Within WC, Pt4CuAl3 (P2/m, No. 10) is found to have a calculated band gap E_g of 0.00 eV.